a-GeTe (atomic ratio Ge:Te = 21:79) / r2SCAN with HSE06's shift (remark: a learned potential made the glass; this method failed a lab check: Tauc gap, between like materials) / calculated Tauc bandgap Eg 0.596 eV
a-Si–Al–O–N (28.6 at.% Si, 11.7 at.% Al, 29.9 at.% O and 29.9 at.% N) / r2SCAN with HSE06's shift (remark: a learned potential made the glass) / calculated Tauc bandgap Eg 5.25 eV / n (λ = 633 nm) 1.808
a-GeTeSe (atomic ratio Ge:Te:Se = 40:33:27) / r2SCAN with HSE06's shift (remark: a learned potential made the glass; this method failed a lab check: Tauc gap, between like materials) / calculated Tauc bandgap Eg 0.718 eV
a-Si–K–Ge–O (24.8 at.% Si, 9.5 at.% K, 3.8 at.% Ge and 61.9 at.% O) / r2SCAN with HSE06's shift (remark: a learned potential made the glass) / calculated Tauc bandgap Eg 5.79 eV / n (λ = 633 nm) 1.496
a-As2Se5S3 / r2SCAN with HSE06's shift (remark: a learned potential made the glass; this method failed a lab check: Tauc gap, between like materials) / calculated Tauc bandgap Eg 1.70 eV
amorphous Zr80Bi20 oxide / r2SCAN with HSE06's shift (remark: a learned potential made the glass) / calculated Tauc bandgap Eg 4.16 eV / n (λ = 633 nm) 2.261
a-Si–K–Na–O (25.3 at.% Si, 12.4 at.% K, 3.7 at.% Na and 58.6 at.% O) / r2SCAN with HSE06's shift (remark: a learned potential made the glass) / calculated Tauc bandgap Eg 5.72 eV / n (λ = 633 nm) 1.476
a-Si–Al–Y–O–N (24.2 at.% Si, 14.4 at.% Al, 2.5 at.% Y, 29.5 at.% O and 29.5 at.% N) / r2SCAN with HSE06's shift (remark: a learned potential made the glass) / calculated Tauc bandgap Eg 4.98 eV / n (λ = 633 nm) 1.865
amorphous Bi68Ga22Pb10 oxide / r2SCAN with HSE06's shift (remark: a learned potential made the glass) / calculated Tauc bandgap Eg 3.05 eV / n (λ = 633 nm) 2.308
a-AsTeSe (atomic ratio As:Te:Se = 5:80:15) / r2SCAN with HSE06's shift (remark: a learned potential made the glass; this method failed a lab check: Tauc gap, between like materials) / calculated Tauc bandgap Eg 0.577 eV
a-GaGeSiTe (atomic ratio Ga:Ge:Si:Te = 14:31:19:36) / r2SCAN with HSE06's shift (remark: a learned potential made the glass; this method failed a lab check: Tauc gap, between like materials) / calculated Tauc bandgap Eg 0.693 eV
a-Zn–Ge–W–O (24.6 at.% Zn, 12.1 at.% Ge, 3.6 at.% W and 59.7 at.% O) / r2SCAN with HSE06's shift (remark: a learned potential made the glass) / calculated Tauc bandgap Eg 3.58 eV / n (λ = 633 nm) 1.917
a-Al–Hf–La–O (22.2 at.% Al, 8.8 at.% Hf, 7.3 at.% La and 61.8 at.% O) / r2SCAN with HSE06's shift (remark: a learned potential made the glass) / calculated Tauc bandgap Eg 5.97 eV / n (λ = 633 nm) 1.846
a-La–Ti–Si–O (22.2 at.% La, 13 at.% Ti, 1.9 at.% Si and 63 at.% O) / r2SCAN with HSE06's shift (remark: a learned potential made the glass) / calculated Tauc bandgap Eg 4.58 eV / n (λ = 633 nm) 2.114
a-Si–Al–O–N (22.1 at.% Si, 18.8 at.% Al, 32.5 at.% O and 26.6 at.% N) / r2SCAN with HSE06's shift (remark: a learned potential made the glass) / calculated Tauc bandgap Eg 5.00 eV / n (λ = 633 nm) 1.816
amorphous Zr41Si29Hf25Ti5 oxide / r2SCAN with HSE06's shift (remark: a learned potential made the glass) / calculated Tauc bandgap Eg 5.07 eV / n (λ = 633 nm) 1.966
a-Ti–Nb–O (29.1 at.% Ti, 3.6 at.% Nb and 67.3 at.% O) / r2SCAN with HSE06's shift (remark: a learned potential made the glass) / calculated Tauc bandgap Eg 4.04 eV / n (λ = 633 nm) 2.422
a-Hf–Ti–Zr–O (16.7 at.% Hf, 12.7 at.% Ti, 4 at.% Zr and 66.7 at.% O) / r2SCAN with HSE06's shift (remark: a learned potential made the glass) / calculated Tauc bandgap Eg 4.19 eV / n (λ = 633 nm) 2.245
a-Ta–Bi–Ti–O (16.4 at.% Ta, 13.8 at.% Bi, 2.6 at.% Ti and 67.1 at.% O) / r2SCAN with HSE06's shift (remark: a learned potential made the glass) / calculated Tauc bandgap Eg 3.99 eV / n (λ = 633 nm) 2.283
a-Hf–Lu–O–N (31.4 at.% Hf, 8.3 at.% Lu, 30.1 at.% O and 30.1 at.% N) / r2SCAN with HSE06's shift (remark: a learned potential made the glass) / calculated Tauc bandgap Eg 3.37 eV / n (λ = 633 nm) 2.433
a-Al–Y–Si–B–O–N (16.1 at.% Al, 10.9 at.% Y, 10.5 at.% Si, 6.1 at.% B, 28.2 at.% O and 28.2 at.% N) / r2SCAN with HSE06's shift (remark: a learned potential made the glass) / calculated Tauc bandgap Eg 4.41 eV / n (λ = 633 nm) 1.955
a-Ti–Pb–O (30.6 at.% Ti, 4.2 at.% Pb and 65.3 at.% O) / r2SCAN with HSE06's shift (remark: a learned potential made the glass) / calculated Tauc bandgap Eg 3.87 eV / n (λ = 633 nm) 2.399
a-Zr–Bi–Nb–O (16.7 at.% Zr, 8.3 at.% Bi, 8.3 at.% Nb and 66.7 at.% O) / r2SCAN with HSE06's shift (remark: a learned potential made the glass) / calculated Tauc bandgap Eg 4.03 eV / n (λ = 633 nm) 2.239
a-Hf–Zr–Ta–La–O (22.7 at.% Hf, 4.6 at.% Zr, 4 at.% Ta, 1.6 at.% La and 67.1 at.% O) / r2SCAN with HSE06's shift (remark: a learned potential made the glass) / calculated Tauc bandgap Eg 5.07 eV / n (λ = 633 nm) 2.111
amorphous Si89P11 oxide / r2SCAN with HSE06's shift (remark: a learned potential made the glass) / calculated Tauc bandgap Eg 7.93 eV / n (λ = 633 nm) 1.491
amorphous Ge47Si23Se30 / r2SCAN with HSE06's shift (remark: a learned potential made the glass; this method failed a lab check: Tauc gap, between like materials) / calculated Tauc bandgap Eg 0.933 eV
amorphous Ag5Se55Te40 / r2SCAN with HSE06's shift (remark: a learned potential made the glass; this method failed a lab check: Tauc gap, between like materials) / calculated Tauc bandgap Eg 0.696 eV
a-B–Al–Si–O–N (18.2 at.% B, 12.3 at.% Al, 11.8 at.% Si, 34.6 at.% O and 23.1 at.% N) / r2SCAN with HSE06's shift (remark: a learned potential made the glass) / calculated Tauc bandgap Eg 5.15 eV / n (λ = 633 nm) 1.711
a-Si–O–N (36.5 at.% Si, 44.4 at.% O and 19 at.% N) / r2SCAN with HSE06's shift (remark: a learned potential made the glass) / calculated Tauc bandgap Eg 5.15 eV / n (λ = 633 nm) 1.631
a-GaInSe (atomic ratio Ga:In:Se = 25:15:60) / r2SCAN with HSE06's shift (remark: a learned potential made the glass; this method failed a lab check: Tauc gap, between like materials) / calculated Tauc bandgap Eg 1.72 eV
a-Hf–Al–Y–O (19.5 at.% Hf, 13 at.% Al, 3.6 at.% Y and 63.9 at.% O) / r2SCAN with HSE06's shift (remark: a learned potential made the glass) / calculated Tauc bandgap Eg 5.59 eV / n (λ = 633 nm) 1.963
a-Hf–Si–O–N (25 at.% Hf, 13.5 at.% Si, 30.8 at.% O and 30.8 at.% N) / r2SCAN with HSE06's shift (remark: a learned potential made the glass) / calculated Tauc bandgap Eg 3.65 eV / n (λ = 633 nm) 2.264